First-principles data

r2SCAN shifted to the HSE06 gap gives Ba<sub>2</sub>TcO<sub>4</sub> [No. 139] an E<sub>onset</sub> (direct absorption, α = 1/μm) of 3.20 eV, a computed onset–gap separation (E<sub>onset</sub> − E<sub>gap</sub>) of 0.29 eV, an E<sub>onset</sub> (direct absorption, α = 10/μm) of 3.31 eV, an α at 589 nm (direct transitions only) of 0.00 per μm and a maximum theoretical PV efficiency for a 0.5-micrometer-thick absorber (direct absorption only) of 2.6 %.
r2SCAN shifted to the HSE06 gap gives BaVO<sub>3</sub>Cl [No. 62] an E<sub>onset</sub> (direct absorption, α = 1/μm) of 3.79 eV, a computed onset–gap separation (E<sub>onset</sub> − E<sub>gap</sub>) of 0.16 eV, an E<sub>onset</sub> (direct absorption, α = 10/μm) of 4.64 eV, an α at 589 nm (direct transitions only) of 0.00 per μm and a maximum theoretical PV efficiency for a 0.5-micrometer-thick absorber (direct absorption only) of 0.3 %.
r2SCAN+rVV10 shifted to the HSE06 gap gives ZrBr<sub>2</sub>Cl<sub>2</sub> [No. 13] an E<sub>onset</sub> (direct absorption, α = 1/μm) of 4.21 eV, a computed onset–gap separation (E<sub>onset</sub> − E<sub>gap</sub>) of 0.15 eV, an E<sub>onset</sub> (direct absorption, α = 10/μm) of 4.50 eV, an α at 589 nm (direct transitions only) of 0.00 per μm and a maximum theoretical PV efficiency for a 0.5-micrometer-thick absorber (direct absorption only) of 0.0 %.
r2SCAN+rVV10 shifted to the HSE06 gap predicts that Cs2GaBSe4 [C2] has an E<sub>onset</sub> (direct absorption, α = 1/μm) of 3.70 eV, a computed onset–gap separation (E<sub>onset</sub> − E<sub>gap</sub>) of 0.38 eV, an E<sub>onset</sub> (direct absorption, α = 10/μm) of 4.49 eV, an α at 589 nm (direct transitions only) of 0.00 per μm and a maximum theoretical PV efficiency for a 0.5-micrometer-thick absorber (direct absorption only) of 0.6 %.
r2SCAN+rVV10 shifted to the HSE06 gap gives FrRb<sub>3</sub>H<sub>4</sub> [No. 139] an E<sub>onset</sub> (direct absorption, α = 1/μm) of 3.42 eV, a computed onset–gap separation (E<sub>onset</sub> − E<sub>gap</sub>) of 0.18 eV, an E<sub>onset</sub> (direct absorption, α = 10/μm) of 3.90 eV, an α at 589 nm (direct transitions only) of 0.00 per μm and a maximum theoretical PV efficiency for a 0.5-micrometer-thick absorber (direct absorption only) of 1.9 %.
r2SCAN+rVV10 shifted to the HSE06 gap gives Cs<sub>2</sub>NaInI<sub>4</sub> [No. 10] an E<sub>onset</sub> (direct absorption, α = 1/μm) of 3.60 eV, a computed onset–gap separation (E<sub>onset</sub> − E<sub>gap</sub>) of 0.25 eV, an E<sub>onset</sub> (direct absorption, α = 10/μm) of 3.94 eV, an α at 589 nm (direct transitions only) of 0.00 per μm and a maximum theoretical PV efficiency for a 0.5-micrometer-thick absorber (direct absorption only) of 0.9 %.
r2SCAN+rVV10 shifted to the HSE06 gap predicts that CsCdGaBr4 [P21/m] has an E<sub>onset</sub> (direct absorption, α = 1/μm) of 3.76 eV, a computed onset–gap separation (E<sub>onset</sub> − E<sub>gap</sub>) of 0.12 eV, an E<sub>onset</sub> (direct absorption, α = 10/μm) of 3.99 eV, an α at 589 nm (direct transitions only) of 0.00 per μm and a maximum theoretical PV efficiency for a 0.5-micrometer-thick absorber (direct absorption only) of 0.4 %.
r2SCAN+U shifted to the HSE06 gap gives RbMgFeF<sub>6</sub> [No. 74] an E<sub>onset</sub> (direct absorption, α = 1/μm) of 5.32 eV, a computed onset–gap separation (E<sub>onset</sub> − E<sub>gap</sub>) of 0.16 eV, an E<sub>onset</sub> (direct absorption, α = 10/μm) of 5.80 eV, an α at 589 nm (direct transitions only) of 0.00 per μm and a maximum theoretical PV efficiency for a 0.5-micrometer-thick absorber (direct absorption only) of 0.0 %.
r2SCAN shifted to the HSE06 gap predicts that ordered Ba<sub>0.5</sub>Ca<sub>0.5</sub>Nb<sub>2</sub>O<sub>6</sub> [No. 123] has an E<sub>onset</sub> (direct absorption, α = 1/μm) of 3.32 eV, a computed onset–gap separation (E<sub>onset</sub> − E<sub>gap</sub>) of 0.53 eV, an E<sub>onset</sub> (direct absorption, α = 10/μm) of 3.74 eV, an α at 589 nm (direct transitions only) of 0.00 per μm and a maximum theoretical PV efficiency for a 0.5-micrometer-thick absorber (direct absorption only) of 3.3 %.
r2SCAN shifted to the HSE06 gap predicts that Cs<sub>4</sub>RbReO<sub>6</sub> [No. 12] has an E<sub>onset</sub> (direct absorption, α = 1/μm) of 3.92 eV, a computed onset–gap separation (E<sub>onset</sub> − E<sub>gap</sub>) of 0.36 eV, an E<sub>onset</sub> (direct absorption, α = 10/μm) of 4.14 eV, an α at 589 nm (direct transitions only) of 0.00 per μm and a maximum theoretical PV efficiency for a 0.5-micrometer-thick absorber (direct absorption only) of 0.1 %.
r2SCAN+rVV10 shifted to the HSE06 gap gives (N<sub>2</sub>H<sub>5</sub>)(BF<sub>4</sub>) [No. 15] an E<sub>onset</sub> (direct absorption, α = 1/μm) of 8.85 eV, a computed onset–gap separation (E<sub>onset</sub> − E<sub>gap</sub>) of 0.56 eV, an E<sub>onset</sub> (direct absorption, α = 10/μm) of 10.24 eV, an α at 589 nm (direct transitions only) of 0.00 per μm and a maximum theoretical PV efficiency for a 0.5-micrometer-thick absorber (direct absorption only) of 0.0 %.
r2SCAN+rVV10 shifted to the HSE06 gap predicts that CdB<sub>12</sub>H<sub>12</sub> [No. 9] has an E<sub>onset</sub> (direct absorption, α = 1/μm) of 4.79 eV, a computed onset–gap separation (E<sub>onset</sub> − E<sub>gap</sub>) of 0.16 eV, an E<sub>onset</sub> (direct absorption, α = 10/μm) of 5.07 eV, an α at 589 nm (direct transitions only) of 0.00 per μm and a maximum theoretical PV efficiency for a 0.5-micrometer-thick absorber (direct absorption only) of 0.0 %.
r2SCAN shifted to the HSE06 gap gives ThB<sub>4</sub>O<sub>8</sub> [No. 15] an E<sub>onset</sub> (direct absorption, α = 1/μm) of 6.99 eV, a computed onset–gap separation (E<sub>onset</sub> − E<sub>gap</sub>) of 0.13 eV, an E<sub>onset</sub> (direct absorption, α = 10/μm) of 7.21 eV, an α at 589 nm (direct transitions only) of 0.00 per μm and a maximum theoretical PV efficiency for a 0.5-micrometer-thick absorber (direct absorption only) of 0.0 %.
r2SCAN shifted to the HSE06 gap gives CaMo<sub>2</sub>O<sub>7</sub> [No. 4] an E<sub>onset</sub> (direct absorption, α = 1/μm) of 5.12 eV, a computed onset–gap separation (E<sub>onset</sub> − E<sub>gap</sub>) of 0.02 eV, an E<sub>onset</sub> (direct absorption, α = 10/μm) of 5.32 eV, an α at 589 nm (direct transitions only) of 0.00 per μm and a maximum theoretical PV efficiency for a 0.5-micrometer-thick absorber (direct absorption only) of 0.0 %.
r2SCAN+rVV10 shifted to the HSE06 gap predicts that C<sub>12</sub>H<sub>13</sub>NO<sub>8</sub> [No. 2] has an E<sub>onset</sub> (direct absorption, α = 1/μm) of 4.35 eV, a computed onset–gap separation (E<sub>onset</sub> − E<sub>gap</sub>) of 0.03 eV, an E<sub>onset</sub> (direct absorption, α = 10/μm) of 4.43 eV, an α at 589 nm (direct transitions only) of 0.00 per μm and a maximum theoretical PV efficiency for a 0.5-micrometer-thick absorber (direct absorption only) of 0.0 %.
r2SCAN shifted to the HSE06 gap predicts that La<sub>6</sub>CoGe<sub>2</sub>S<sub>14</sub> [No. 143] has an E<sub>onset</sub> (direct absorption, α = 1/μm) of 3.13 eV, a computed onset–gap separation (E<sub>onset</sub> − E<sub>gap</sub>) of 0.34 eV, an E<sub>onset</sub> (direct absorption, α = 10/μm) of 4.16 eV, an α at 589 nm (direct transitions only) of 0.00 per μm and a maximum theoretical PV efficiency for a 0.5-micrometer-thick absorber (direct absorption only) of 3.1 %.
r2SCAN shifted to the HSE06 gap gives KCd(OCN)<sub>3</sub> [No. 62] an E<sub>onset</sub> (direct absorption, α = 1/μm) of 6.07 eV, a computed onset–gap separation (E<sub>onset</sub> − E<sub>gap</sub>) of 0.34 eV, an E<sub>onset</sub> (direct absorption, α = 10/μm) of 6.53 eV, an α at 589 nm (direct transitions only) of 0.00 per μm and a maximum theoretical PV efficiency for a 0.5-micrometer-thick absorber (direct absorption only) of 0.0 %.
r2SCAN shifted to the HSE06 gap+SOC gives FrNa<sub>2</sub>F<sub>3</sub> [No. 139] an E<sub>onset</sub> (direct absorption, α = 1/μm) of 7.39 eV, a computed onset–gap separation (E<sub>onset</sub> − E<sub>gap</sub>) of 0.33 eV, an E<sub>onset</sub> (direct absorption, α = 10/μm) of 8.25 eV, an α at 589 nm (direct transitions only) of 0.00 per μm and a maximum theoretical PV efficiency for a 0.5-micrometer-thick absorber (direct absorption only) of 0.0 %.
r2SCAN+rVV10 shifted to the HSE06 gap predicts that Rb2KPuCl6 [P2_1/c] has an E<sub>onset</sub> (direct absorption, α = 1/μm) of 6.10 eV, a computed onset–gap separation (E<sub>onset</sub> − E<sub>gap</sub>) of 2.36 eV, an E<sub>onset</sub> (direct absorption, α = 10/μm) of 6.35 eV, an α at 589 nm (direct transitions only) of 0.00 per μm and a maximum theoretical PV efficiency for a 0.5-micrometer-thick absorber (direct absorption only) of 0.0 %.
r2SCAN+rVV10 shifted to the HSE06 gap predicts that Pu<sub>2</sub>SnCl<sub>8</sub> [No. 12] has an E<sub>onset</sub> (direct absorption, α = 1/μm) of 3.26 eV, a computed onset–gap separation (E<sub>onset</sub> − E<sub>gap</sub>) of 0.04 eV, an E<sub>onset</sub> (direct absorption, α = 10/μm) of 4.17 eV, an α at 589 nm (direct transitions only) of 0.00 per μm and a maximum theoretical PV efficiency for a 0.5-micrometer-thick absorber (direct absorption only) of 0.7 %.
r2SCAN+rVV10 shifted to the HSE06 gap gives AuAlBr3Cl [P1] an E<sub>onset</sub> (direct absorption, α = 1/μm) of 4.43 eV, a computed onset–gap separation (E<sub>onset</sub> − E<sub>gap</sub>) of 0.92 eV, an E<sub>onset</sub> (direct absorption, α = 10/μm) of 5.30 eV, an α at 589 nm (direct transitions only) of 0.00 per μm and a maximum theoretical PV efficiency for a 0.5-micrometer-thick absorber (direct absorption only) of 0.0 %.
r2SCAN shifted to the HSE06 gap gives KTaB<sub>2</sub>O<sub>6</sub> [No. 31] an E<sub>onset</sub> (direct absorption, α = 1/μm) of 5.91 eV, a computed onset–gap separation (E<sub>onset</sub> − E<sub>gap</sub>) of 0.62 eV, an E<sub>onset</sub> (direct absorption, α = 10/μm) of 6.21 eV, an α at 589 nm (direct transitions only) of 0.00 per μm and a maximum theoretical PV efficiency for a 0.5-micrometer-thick absorber (direct absorption only) of 0.0 %.
r2SCAN shifted to the HSE06 gap predicts that KPbBrF<sub>2</sub> [No. 63] has an E<sub>onset</sub> (direct absorption, α = 1/μm) of 5.35 eV, a computed onset–gap separation (E<sub>onset</sub> − E<sub>gap</sub>) of 0.16 eV, an E<sub>onset</sub> (direct absorption, α = 10/μm) of 5.46 eV, an α at 589 nm (direct transitions only) of 0.00 per μm and a maximum theoretical PV efficiency for a 0.5-micrometer-thick absorber (direct absorption only) of 0.0 %.
r2SCAN+rVV10 shifted to the HSE06 gap gives C<sub>23</sub>H<sub>30</sub>O<sub>9</sub> [No. 1] an E<sub>onset</sub> (direct absorption, α = 1/μm) of 5.02 eV, a computed onset–gap separation (E<sub>onset</sub> − E<sub>gap</sub>) of 0.03 eV, an E<sub>onset</sub> (direct absorption, α = 10/μm) of 5.02 eV, an α at 589 nm (direct transitions only) of 0.00 per μm and a maximum theoretical PV efficiency for a 0.5-micrometer-thick absorber (direct absorption only) of 0.0 %.
r2SCAN+rVV10 shifted to the HSE06 gap predicts that C<sub>13</sub>H<sub>21</sub>NO<sub>2</sub> [No. 2] has an E<sub>onset</sub> (direct absorption, α = 1/μm) of 5.51 eV, a computed onset–gap separation (E<sub>onset</sub> − E<sub>gap</sub>) of 0.00 eV, an E<sub>onset</sub> (direct absorption, α = 10/μm) of 5.78 eV, an α at 589 nm (direct transitions only) of 0.00 per μm and a maximum theoretical PV efficiency for a 0.5-micrometer-thick absorber (direct absorption only) of 0.0 %.
r2SCAN+rVV10 shifted to the HSE06 gap gives C<sub>10</sub>H<sub>12</sub>Nd<sub>2</sub>O<sub>14</sub> [No. 2] (remark: 4f levels left out) an E<sub>onset</sub> (direct absorption, α = 1/μm) of 5.94 eV, a computed onset–gap separation (E<sub>onset</sub> − E<sub>gap</sub>) of 0.46 eV, an E<sub>onset</sub> (direct absorption, α = 10/μm) of 6.68 eV, an α at 589 nm (direct transitions only) of 0.00 per μm and a maximum theoretical PV efficiency for a 0.5-micrometer-thick absorber (direct absorption only) of 0.0 %.
r2SCAN shifted to the HSE06 gap predicts that Pb<sub>3</sub>ZrTi<sub>2</sub>O<sub>9</sub> [No. 25] has an E<sub>onset</sub> (direct absorption, α = 1/μm) of 4.13 eV, a computed onset–gap separation (E<sub>onset</sub> − E<sub>gap</sub>) of 0.74 eV, an E<sub>onset</sub> (direct absorption, α = 10/μm) of 4.62 eV, an α at 589 nm (direct transitions only) of 0.00 per μm and a maximum theoretical PV efficiency for a 0.5-micrometer-thick absorber (direct absorption only) of 0.0 %.
r2SCAN shifted to the HSE06 gap gives TiP<sub>4</sub>O<sub>12</sub> [No. 15] an E<sub>onset</sub> (direct absorption, α = 1/μm) of 3.90 eV, a computed onset–gap separation (E<sub>onset</sub> − E<sub>gap</sub>) of 0.25 eV, an E<sub>onset</sub> (direct absorption, α = 10/μm) of 4.36 eV, an α at 589 nm (direct transitions only) of 0.00 per μm and a maximum theoretical PV efficiency for a 0.5-micrometer-thick absorber (direct absorption only) of 0.1 %.
r2SCAN+U shifted to the HSE06 gap predicts that Ag<sub>2</sub>NiGaF<sub>7</sub> [No. 74] has an E<sub>onset</sub> (direct absorption, α = 1/μm) of 4.72 eV, a computed onset–gap separation (E<sub>onset</sub> − E<sub>gap</sub>) of 1.07 eV, an E<sub>onset</sub> (direct absorption, α = 10/μm) of 6.95 eV, an α at 589 nm (direct transitions only) of 0.00 per μm and a maximum theoretical PV efficiency for a 0.5-micrometer-thick absorber (direct absorption only) of 0.0 %.
r2SCAN+rVV10 shifted to the HSE06 gap predicts that Sr6N3I2Cl [P-3m1] has an E<sub>onset</sub> (direct absorption, α = 1/μm) of 2.89 eV, a computed onset–gap separation (E<sub>onset</sub> − E<sub>gap</sub>) of 0.03 eV, an E<sub>onset</sub> (direct absorption, α = 10/μm) of 3.62 eV, an α at 589 nm (direct transitions only) of 0.00 per μm and a maximum theoretical PV efficiency for a 0.5-micrometer-thick absorber (direct absorption only) of 5.8 %.
r2SCAN shifted to the HSE06 gap gives NaTl<sub>2</sub>F<sub>7</sub> [No. 166] an E<sub>onset</sub> (direct absorption, α = 1/μm) of 4.15 eV, a computed onset–gap separation (E<sub>onset</sub> − E<sub>gap</sub>) of 0.55 eV, an E<sub>onset</sub> (direct absorption, α = 10/μm) of 4.75 eV, an α at 589 nm (direct transitions only) of 0.00 per μm and a maximum theoretical PV efficiency for a 0.5-micrometer-thick absorber (direct absorption only) of 0.0 %.
r2SCAN shifted to the HSE06 gap+SOC gives β-UO2(SO4) [P21/c] an E<sub>onset</sub> (direct absorption, α = 1/μm) of 3.87 eV, a computed onset–gap separation (E<sub>onset</sub> − E<sub>gap</sub>) of 0.07 eV, an E<sub>onset</sub> (direct absorption, α = 10/μm) of 4.11 eV, an α at 589 nm (direct transitions only) of 0.00 per μm and a maximum theoretical PV efficiency for a 0.5-micrometer-thick absorber (direct absorption only) of 0.2 %.